Calculated properties

magnesium monoxide, vacancy-sodium pair (V$_\text{Mg}$–Na$_\text{Mg}$), charge 0, spin 3/2, about Cs symmetry, nucleus: O with 5 Mg at 2.04 to 2.08 Å, 3.05 Å from the atom with the most spin, mean of 2 alike; HSE06 hybrid DFT; ¹⁷O principal hyperfine coupling constant (smallest in magnitude) -1.01 MHz; principal component of A(¹⁷O) with the second-largest magnitude 1.24 MHz; oxygen-17 hyperfine interaction tensor eigenvalue farthest from zero -14.0 MHz; core-polarisation term of the isotropic ¹⁷O HFCC 5.27 MHz
nonpolar orthorhombic Pbcn HfO$_2$ co-doped with 6.25% Gd on the cation sublattice and 3.12% F on the anion sublattice, zero external stress, random alloy modelled by one Hf$_{30}$Gd$_2$O$_{62}$F$_2$ SQS; HSE06 on r²SCAN+rVV10 geometries (remark: not checked against measurements); E − E_Pca2_1 11.6 meV per formula unit
amorphous Ga$_2$O$_3$ (a-Ga$_2$O$_3$), Ga atom (bonded to 5 O; to 6 O without the defect; 3.78 Å from the defect) at an O vacancy (charge 0; the missing O was bonded to 4 Ga; nearest metals Ga at 2.0 Å, Ga at 2.1 Å, Ga at 2.3 Å, Ga at 2.3 Å and Ga at 3.1 Å); LAK on r²SCAN geometries (remark: such values missed their lab check; a learned potential made the glass); nuclear quadrupole coupling constant C_Q of ⁷¹Ga -8.6 MHz
reaction Ni(EtCp)2(g) + 5 CH3CH2OH(g) → Ni(s) + 5 CH3CHO(g) + 7 C2H4(g); RPBE//rev-vdW-DF2 (remark: this method missed its lab check, putting depositions too far uphill); reaction energy without zero-point or thermal corrections 3.84 eV; reaction free energy at 200 °C with each gas at 1 bar -1.78 eV; reaction free energy at 300 °C with each gas at 1 bar -2.77 eV; reaction free energy at 400 °C with each gas at 1 bar -3.76 eV
diamond (carbon), substitutional scandium dopant, μ$_{tot}$(q = 0) = 1 μB, μ$_{tot}$(q = -1) = 0 μB; DD-r²SCAN (remark: a lower electronic state was found; such values missed their lab check); Franck–Condon relaxation energy in charge state 0 after a vertical transition from charge state -1 0.54 eV; Huang–Rhys factor S for relaxation in charge state 0 from the geometry of charge state -1 15; energy of the effective phonon mode at charge 0, 1D configuration coordinate for the 0/-1 transition 35 meV; Franck–Condon relaxation energy in charge state -1 after a vertical transition from charge state 0 0.43 eV; Huang–Rhys factor S for relaxation in charge state -1 from the geometry of charge state 0 18; energy of the effective phonon mode at charge -1, 1D configuration coordinate for the 0/-1 transition 24 meV
iridium (Fm$\bar{3}$m), random distribution of Zn on the Ir sublattice, c = 5.8/100 per lattice site, no phonons, direction-averaged; r²SCAN + Kubo-Greenwood on PBEsol geometries; residual resistivity ρ$_0$ 23.6 μΩ cm; ρ$_{res}$/c (c = defect concentration) 4.1 μΩ cm per % of sites
gaseous Ge(tBu)Cl3, name: (tert-butyl)trichlorogermane; G0W0@ωB97X-D3(BJ)//ωB97X-D3(BJ); ionisation energy of occupied level 1, counted from the highest, degenerate levels grouped 10.7 eV; ionisation energy of occupied level 2, counted from the highest, degenerate levels grouped 11.7 eV; ionisation energy of occupied level 3, counted from the highest, degenerate levels grouped 12.3 eV; ionisation energy of occupied level 4, counted from the highest, degenerate levels grouped 12.6 eV; ionisation energy of occupied level 5, counted from the highest, degenerate levels grouped 12.9 eV; ionisation energy of occupied level 6, counted from the highest, degenerate levels grouped 13.8 eV
aluminium arsenide (F$\bar{4}$3m), constant hydrostatic P = −2 GPa, tension ∥ [100], other σ$_{ij}$ relaxed, σ and ε referenced to the state under P alone; RPBE; true stress σ at a tensile strain of 30% 18.6 GPa; true stress σ at a tensile strain of 32.5% 18.8 GPa; true stress σ at a tensile strain of 35% 18.8 GPa; true stress σ at a tensile strain of 37.5% 18.5 GPa; true stress σ at a tensile strain of 40% 17.8 GPa
molybdenum (Im$\bar{3}$m), interstitial H paired with F sitting off-centre in the Mo vacancy, 108-site supercell, F–H distance 2.33 Å, 2 shared host neighbors, F coordinated by 5 Mo and H by 4 Mo; RPBE on rescaled r²SCAN geometries (remark: not checked against measurements; may include binding to the vacancy beside F; the interaction reaches far, so further shells and periodic images may matter); binding energy (positive for attraction) 0.278 eV
alpha-aluminum(III) oxide (R$\bar{3}$c), zirconium-yttrium pair (Zr$_\text{Al}$–Y$_\text{Al}$), ground-state configuration in each charge state; DD-r²SCAN (remark: not checked against measurements); (0/+) CTL above the VBM 7.11 eV; pressure coefficient of the energy separation from the VBM up to the (+1/0) level 15 meV/GPa; pressure derivative of the (+1/0) level depth below the conduction-band minimum 35 meV/GPa
layered hexagonal AlN alloyed with In and La (4.17% and 4.17% of the cation sublattice, respectively), flat layers imposed, zero external stress, random alloy modelled by one Al$_{44}$In$_2$La$_2$N$_{48}$ SQS; r²SCAN+rVV10; effective CN of N 4.2; average bond length of N 1.955 Å
model 2 of an amorphous SiO$_2$ film on amorphous InGaZnO$_4$, Si atom (bonded to 1 F at 1.58 Å and 3 O at 1.62 to 1.64 Å; bonded to the added F; 0.9 Å into the amorphous SiO2 from the interface) at an O vacancy with added 2 F (charge 0; at the interface) in a stack; PBEsol ΔSCF on HSE06 geometries (remark: atoms' shifts narrowly missed their lab check; one small model of the interface; the frozen core made Si's shifts 12% too large in test molecules); Si 2p binding energy shift with respect to the same atom without the defect 0.55 eV; Si 2p binding-energy shift excluding final-state screening, vs. the same atom with no defect 0.31 eV; contribution of final-state screening to the silicon 2p XPS shift compared with the same atom without the defect 0.24 eV
fluorinated monoclinic HfO2(-111), with 18.3 F per nm², C atom (bonded to H, 2 C and Co; one of 5 alike) of intact adsorbed CoCp(CO)2, coverage 0.76 per nm²; r²SCAN on r²SCAN+rVV10 geometries (remark: the surface is metastable, as it has a lower form; a bond of the surface opens); ground-state q$_{Bader}$(C) -0.08 e; C Bader charge (core-hole state, incl. hole charge) -1.19 e; adsorbate's uptake of Bader electrons in response to core ionisation (overstates the charge transfer) 0.07; spread of the C 1s initial-state shifts across like atoms (highest minus lowest) 0.32 eV
β-Si$_3$N$_4$(0001) (NH$_2$: 6.0/nm², NH: 6.0/nm²), reaction N-H* + SiHMe3 → N-SiMe3* + H2 (first ligand exchange), simulation cell of area 1.50 nm²; r²SCAN+rVV10 (remark: not checked against measurements); initial-state adsorption energy ΔE$_{ads}$ (negative if energetically favourable) -0.36 eV; E$_{rxn}$ (non-interacting reactants to non-interacting products) -0.75 eV; reaction energy ΔE$_r$ before product desorption, referenced to the separated reactants -0.78 eV; energy change on desorption of the product molecule (adsorbed → gas) 0.03 eV
Si2N2O (Cmc21), O on N's site, net spin 1 μB at charge 0 and 0 μB at charge -1, in a metastable form at charge -1; r2SCAN meta-GGA (remark: one charge is never the lowest (negative U); such energies were too low in their lab check); vertical emission energy for radiative electron capture at charge state 0 0.32 eV; vertical defect-to-conduction-band transition energy, initial charge -1 3.19 eV; vertical PL energy, valence band hole captured by the defect at q = -1 2.44 eV; E$_{opt}$ (vertical), hole photoionization to the valence band from charge 0 5.31 eV
reaction Rh(acac)(CO)2* → Rh(acac)(CO)* + CO* on Rh(211) precovered with 1.7 acac per nm², 1.78 nm² cell, acac: acetylacetonate; r²SCAN+rVV10//rev-vdW-DF2 (remark: the same calculation in rev-vdW-DF2 missed its lab check on clean surfaces' barriers; the slab's lower magnetic state isn't used); energy barrier for the surface reaction from the adsorbed initial state 0.39 eV